MoPd12 [Im-3], neutral Mo interstitial, 26-atom cell; HSE06; density of states within about 0.4 eV of the Fermi level: 0.630 states/eV per atom
Ca1 P2 Pd2 [P2/m], P_{Pd}[0] (site 2 of 2), 30-atom simulation cell, with respect to the elemental phases; PET-OMat-S (machine-learned potential); formation energy: 2.22 eV
As3 Sc8 Si1 Te4 [R-3m], S_{Te} (site 1 of 2), 1 of 8 replaced; r2SCAN+SOC; density of states within about 0.4 eV of the Fermi level: 0.390 states/eV per atom
ordered Cd0.8Zn0.2S0.8Se0.2 [Imm2], (100) facet, 8.1 Å thick layer; LDA (remark: doubtful: it includes the strain energy of another functional's geometry); surface energy: 0.50 J/m²